Compound  Space group  System  Theory  Remark  Result
a-In–Ga–Zn–O with cation ratio In:Ga:Zn = 2:1:1  -  Zn atom (bonded to 4 O; 3.51 Å from the defect) at an O vacancy holding one H (charge -1; as H on metal; the missing O was bonded to 1 In and 2 Ga; nearest metals Ga at 1.9 Å, Ga at 2.0 Å, In at 2.3 Å, In at 3.0 Å and Zn at 3.5 Å)  DFT (r2SCAN)  not checked against measurements; a learned potential made the glass; it may ionize in a larger cell; metals trap two of the electrons, and in HSE06 such forms are almost never as stable as charge +1; without the cell's charged background, about 0.2 eV higher per unit of positive charge; with the core hole its sign may differ  Zn 1s BE shift (initial state only) vs. mean Zn BE of the defect-free film -0.36 eV; initial-state Zn 1s core-level binding energy shift relative to the same atom in the defect-free structure -0.10 eV
aqueous hydrolysis of the Si-O bond of the silicon cluster model SiH(SiH$_3$)$_2$-OH  -  microsolvated by 3 additional waters, in pure water, associative channel  ωB97M-V/C-PCM//B3LYP-D4  this method missed its lab check; in ωB97M-V/SMD it lies below a neighboring minimum, so is no barrier from that side  relative Gibbs free energy of TS1 (Si-O bond forming and 2 H transfers, 25 °C, separated reactants set to zero) 97.7 kJ/mol; G$_{rel}$ of the 2nd TS (H transfer, 25 °C, reference: reactants at infinite separation) 93.6 kJ/mol
cobalt metal  P6$_3$/mmc  (0001) cleavage through a layer of substitutional Hf on Co sites, Γ_Hf = 4.78 nm⁻² (1 per 4 primitive 2D cells), cell charge q = 0, cleaved between atomic planes spaced by 1.98 Å  r2SCAN+rVV10 on rescaled PBEsol geometries  not checked against measurements  relaxed cleavage energy (sum over both faces) 4.52 J m⁻²
non-crystalline Ga-Zn oxide of metal composition Ga:Zn = 1:2  -  Zn atom (bonded to 4 O; 3.78 Å from the defect) at an O vacancy holding one H (charge +1; as H on metal; the missing O was bonded to 3 Ga; nearest metals Ga at 1.8 Å, Ga at 1.9 Å, Ga at 2.5 Å, Zn at 3.4 Å and Zn at 3.6 Å)  DFT (r2SCAN)  not checked against measurements; a learned potential made the glass; includes a lasting rearrangement of the glass; without the cell's charged background, about 0.2 eV higher per unit of positive charge; with the core hole its sign may differ  Zn 1s BE shift (initial state only) vs. mean Zn BE of the defect-free film 0.15 eV; initial-state Zn 1s core-level binding energy shift relative to the same atom in the defect-free structure 0.42 eV
a-InGaZnO$_4$ (low density, 4.75 g/cc)  -  Zn atom (neighbours O at 1.86, 1.93, 2.05 and 2.08 Å; nearest metal In at 2.84 Å; 2.71 Å from the defect) at an O vacancy (charge +2; the missing O was bonded to 2 Ga and 2 Zn; nearest metals Ga at 1.7 Å, Zn at 2.1 Å, Ga at 2.5 Å, Zn at 2.7 Å and Ga at 3.1 Å)  HSE06 on r2SCAN geometries  such values missed their lab check; a learned potential made the glass; includes a lasting rearrangement of the glass  electric quadrupole interaction constant C_Q(⁶⁷Zn) -27.5 MHz; EFG asymmetry parameter η 0.64
Al$_2$O$_3$ (amorphous) on Ga$_2$O$_3$($\bar{2}$01) (β phase)  -  Al atom (bonded to 6 O at 1.91 to 2.14 Å; 3.5 Å from the defect's centre; 4.6 Å into the amorphous Al2O3 from the other interface) at interstitial H (charge +1; 4.5 Å into the amorphous Al2O3 from the interface) in a stack  HSE06 ΔSCF  atoms' shifts narrowly missed their lab check; one small model of the interface; the glass has partly ordered; includes a wider rearrangement of the stack; the frozen core made Al's shifts 12% off in test molecules  Al 2p binding energy shift relative to the average inside the defect-free amorphous Al$_2$O$_3$ 0.52 eV
zincblende gallium monoarsenide  F$\bar{4}$3m  Pd$_{\mathrm{Ga}}$, charge -1, spin 1, about C3v symmetry, nucleus: As with 4 Ga at 2.44 to 2.45 Å, 6.25 Å from the atom with the most spin, mean of 3 alike  DD-PBE0 on HSE06 geometries  the ground state is unsure; sensitive to the k-mesh  Voronoi spin population of the atom 0.015 electrons
monoclinic zirconium(IV) oxide  -  Os$_{\mathrm{Zr}}$, in the q = -2 charge state  DFT (r2SCAN)  -  Bader partial charge q on one oxygen atom lying 2.9 Å from the defect center -1.30 e; q$_{Bader}$(Zr) averaged over 2 atoms 3.3 Å from the defect center 2.64 e; Bader partial charge q on one oxygen atom lying 3.4 Å from the defect center -1.31 e; Bader partial charge q on one zirconium atom lying 3.5 Å from the defect center 2.65 e; Bader partial charge q on one zirconium atom lying 3.6 Å from the defect center 2.66 e; Bader partial charge q on one zirconium atom lying 3.7 Å from the defect center 2.64 e
GaN(10-10), with one NH2 on each top Ga and one H on each top N  -  surface N atom (bonded to 2 H and Ga, and to Ga of the adsorbate; donating an H bond to N; level with the adsorbate-free surface's top heavy atom) beside the adsorbed product of the step N-H* + GaMe3 → N-GaMe2* + CH4, coverage 1.01 per nm²  r2SCAN ΔSCF on r2SCAN+rVV10 geometries  its lab check passed, but had no case like this; the product may have lower forms  N 1s core ionization energy (relative to the vacuum level of the surface with no adsorbate, calibrated using one experimental peak) 402.76 eV; N 1s core-level shift with respect to the substrate line 1.69 eV; initial-state component of the N 1s binding energy shift with respect to the substrate line 0.48 eV; core-hole screening contribution to the N 1s BE shift relative to the substrate signal 1.21 eV
quartz (silicon(IV) oxide)  P3$_2$21  B$_{\mathrm{i}}$, N↑ − N↓ equivalent to 0 μB at q = +3 and 1 μB at q = +2  HISS  one charge is never the lowest (negative U); an unsure charge correction; the carrier changes its orbital on the way; one vibration describes it poorly; such barriers missed their lab check, and real ones can be far lower  classical thermal barrier for hole capture from the 1D configuration-coordinate model, starting charge state +2 0.04 eV
a-In–Ga–Zn–O with cation ratio In:Ga:Zn = 3:2:1  -  Ga atom (bonded to 4 O; 2.45 Å from the defect) at an O vacancy (charge 0; the missing O was bonded to 1 In, 1 Ga and 1 Zn; nearest metals In at 1.8 Å, Ga at 2.5 Å, Zn at 2.6 Å, Zn at 2.7 Å and In at 3.3 Å)  DFT (r2SCAN)  such values missed their lab check; a learned potential made the glass; it may ionize in a larger cell  C_Q(⁷¹Ga) 29.5 MHz; EFG asymmetry parameter η 0.22
fluorinated monoclinic HfO2(-111), with 18.3 F per nm²  -  C atom (bonded to 3 H and Al; one of 2 alike) of intact adsorbed AlMe2Cl, coverage 0.76 per nm²  r2SCAN ΔSCF on r2SCAN+rVV10 geometries  not checked against measurements; the surface is metastable, as it has a lower form; a bond of the surface opens  ΔE$_B$(C 1s) relative to gaseous Me2AlCl (reference C bound to 3 H and Al) -1.07 eV; carbon 1s initial-state core-level shift relative to C bonded to 3 H and Al in gaseous AlMe2Cl -0.17 eV; C 1s CLS final-state contribution (ref. C bonded to 3 H and Al, gaseous AlMe2Cl) -0.90 eV
SnSSe (S-Sn-Se from the bottom) on ZrS$_2$ bilayer in AbC CbA stacking  -  stacking sequence read from the bottom up, capital letters denote anions, lattice-matched by strain  optB86b-vdW  not checked against measurements; sensitive to the choice of valence shells  total energy minus that of the AbC AcB-stacked structure 76.40 meV per unit cell; interlayer gap Δz between the interfacial atomic planes 3.541 Å
lithium fluoride  Fm$\bar{3}$m  tensile axis ∥ [100], all other σ$_{ij}$ = 0  DFT (r2SCAN)  past the first instability in r2SCAN  shortest Li–F bond length at peak stress among bonds present in the unstrained crystal 1.93 Å; d$_{max}$(Li–F) at peak stress over pairs that are neighbors at zero strain 2.34 Å
c-elemental silicon  -  Ga$_{\mathrm{Si}}$–Pt$_{\mathrm{Si}}$ center, charge 0, spin 1/2, about Cs symmetry, nucleus: Si with 1 Pt at 2.33 Å and 3 Si at 2.35 to 2.39 Å, 2.33 Å from the atom with the most spin, mean of 2 alike  PBEsol on HSE06 geometries  the isotropic part lacks core polarization  ²⁹Si isotropic hf coupling (A$_{xx}$ + A$_{yy}$ + A$_{zz}$)/3 -17.1 MHz; silicon-29 dipolar hyperfine coupling constant (A∥ − A$_{iso}$)/2 -5.15 MHz
V_O near the HfO$_2$/GaN(0001) interface  -  HfO$_2$/GaN interface #2 (N-polar, (000$\bar{1}$)), 3.5 Å on the amorphous HfO$_2$ side, bonded to 4 Hf  HISS  one site in one model; one charge is only metastable; the glass itself may hold the carrier; includes a wider rearrangement of the stack; a nearby site is lower; a lower state of another sort isn't counted; not converged with the cell's size; a lower structure may be missing; the same calculation in HSE06 missed its lab check  ε(+2/0) − E$_{VBM}$, GaN 4.60 eV